DFT results

crystal & symmetry & system & functional & result \\
\hline
NiAs-type NiBi(10-10) & - & 14.2-Å-thick slab & DFT (PBEsol) & avg. NN distance r$_{NN}$ 2.607 Å; film thickness (nucleus to nucleus) 12.78 Å; closest atom–atom distance 2.537 Å \\
Sr$_{2}$Pb$_{3}$(100) & No. 127 & 16.9-Å-thick slab & DFT (PBE) & avg. NN distance r$_{NN}$ 3.280 Å; film thickness (nucleus to nucleus) 15.37 Å; closest atom–atom distance 3.104 Å \\
WTe$_{2}$ & No. 31 & 2D form, 1-layer & PBE+D3(BJ) & avg. NN distance r$_{NN}$ 2.748 Å; thickness d from the bottommost to the topmost atom 4.198 Å; a-axis length 3.453 Å; unit-cell edge length b 6.264 Å \\
TaW(010) & No. 65 & 6.9-Å-thick slab & DFT (PBE) & avg. NN distance r$_{NN}$ 2.758 Å; film thickness (nucleus to nucleus) 4.674 Å; closest atom–atom distance 2.723 Å \\
CuAl3 & C2/m & (010) surface, 8.3 Å film & DFT (PBEsol) & avg. NN distance r$_{NN}$ 2.595 Å; film thickness (nucleus to nucleus) 6.894 Å; closest atom–atom distance 2.485 Å \\
CdMgCl4 & C2/m & sheet, 3 layers & PBE+D3(BJ) & avg. NN distance r$_{NN}$ 2.543 Å; thickness d from the bottommost to the topmost atom 14.61 Å; average spacing between adjacent layers 5.871 Å \\
Zn$_{2}$As$_{3}$I(001) & No. 15 & 3.9-Å-thick slab & DFT (PBE) & avg. NN distance r$_{NN}$ 2.574 Å; film thickness (nucleus to nucleus) 2.646 Å; closest atom–atom distance 2.500 Å \\
HfZrAl6 & I4mm & (100) surface, 4.0 Å film & DFT (PBEsol) & avg. NN distance r$_{NN}$ 2.729 Å; film thickness (nucleus to nucleus) 2.866 Å; closest atom–atom distance 2.615 Å \\
Hf$_{2}$Sn$_{2}$SeS$_{3}$Te$_{4}$ & - & 2D form & DFT (PBE) & avg. NN distance r$_{NN}$ 2.677 Å; thickness d from the bottommost to the topmost atom 3.763 Å; a-axis length 7.666 Å; unit-cell edge length b 13.62 Å; mean separation ⟨d⟩ between selenium and its 3 closest neighbors 2.750 Å; mean separation ⟨d⟩ between sulfur and its 3 closest neighbors 2.619 Å \\
BiAs & R3m & (11-20) surface, 12.6 Å film & DFT (PBEsol) & avg. NN distance r$_{NN}$ 2.783 Å; film thickness (nucleus to nucleus) 10.67 Å; closest atom–atom distance 2.756 Å \\
MoRu & P-6m2 & (11-20) surface, 4.1 Å film & DFT (PBEsol) & avg. NN distance r$_{NN}$ 2.519 Å; film thickness (nucleus to nucleus) 2.511 Å; closest atom–atom distance 2.487 Å \\
HfOS(001) & No. 198 & 8.4-Å-thick slab & DFT (PBEsol) & avg. NN distance r$_{NN}$ 2.135 Å; film thickness (nucleus to nucleus) 6.962 Å; closest atom–atom distance 1.896 Å \\
gamma TiAl(110) & - & 12.0-Å-thick slab & DFT (PBE) & avg. NN distance r$_{NN}$ 2.796 Å; film thickness (nucleus to nucleus) 9.927 Å; closest atom–atom distance 2.783 Å \\
LaPdGa$_{3}$(100) & No. 119 & 4.2-Å-thick slab & DFT (LDA) & avg. NN distance r$_{NN}$ 2.573 Å; film thickness (nucleus to nucleus) 2.760 Å; closest atom–atom distance 2.444 Å \\
ordered RuGe$_{0.5}$Si$_{0.5}$(100) & No. 4 & 4.8-Å-thick slab & DFT (PBE) & avg. NN distance r$_{NN}$ 2.435 Å; film thickness (nucleus to nucleus) 3.378 Å; closest atom–atom distance 2.377 Å \\
ordered Sn$_{0.5}$Ge$_{0.5}$Se & No. 26 & 2D form, 1-layer & rev-vdW-DF2 & avg. NN distance r$_{NN}$ 2.623 Å; thickness d from the bottommost to the topmost atom 2.700 Å; a-axis length 4.089 Å; unit-cell edge length b 4.397 Å \\
NiTeSe & P3m1 & (11-20) surface, 7.5 Å film & DFT (r2SCAN) & avg. NN distance r$_{NN}$ 2.373 Å; film thickness (nucleus to nucleus) 6.003 Å; closest atom–atom distance 2.304 Å \\
Mg$_{4}$S$_{2}$SeTe(11-20) & No. 156 & 8.4-Å-thick slab & DFT (PBEsol) & avg. NN distance r$_{NN}$ 2.455 Å; film thickness (nucleus to nucleus) 7.469 Å; closest atom–atom distance 2.358 Å \\
TiIrO4 & Cmmm & (010) surface, 9.7 Å film & DFT (PBEsol) & avg. NN distance r$_{NN}$ 1.925 Å; film thickness (nucleus to nucleus) 8.927 Å; closest atom–atom distance 1.813 Å \\
LuNi4P2 & P42/mnm & (001) surface, 7.1 Å film & DFT (PBEsol) & avg. NN distance r$_{NN}$ 2.284 Å; film thickness (nucleus to nucleus) 5.434 Å; closest atom–atom distance 2.180 Å \\
LiAg$_{2}$ & - & thin (001)-oriented layer, thickness ≈ 14 Å, indexed as {0001} in the underlying hexagonal cell, Cd substituted for the outermost Ag & DFT (PBEsol) & avg. NN distance r$_{NN}$ 2.747 Å; thickness d from the bottommost to the topmost atom 11.79 Å; nearest-neighbour separation between a substitutional atom and the host film 2.804 Å \\
Mg2PtSi & - & (10-10) film, about 7 Å thick (on the ordered crystal's own axes), with In for the outermost Mg & DFT (PBEsol) & avg. NN distance r$_{NN}$ 2.556 Å; thickness d from the bottommost to the topmost atom 6.931 Å; nearest-neighbour separation between a substitutional atom and the host film 2.806 Å \\
PdNiSi2 & P21/m & (001) surface, 11.7 Å film & DFT (PBEsol) & avg. NN distance r$_{NN}$ 2.306 Å; film thickness (nucleus to nucleus) 10.44 Å; closest atom–atom distance 2.259 Å \\
In2Ga3As5 & R3m & (11-20) surface, 8.3 Å film & DFT (PBEsol) & avg. NN distance r$_{NN}$ 2.475 Å; film thickness (nucleus to nucleus) 7.088 Å; closest atom–atom distance 2.426 Å \\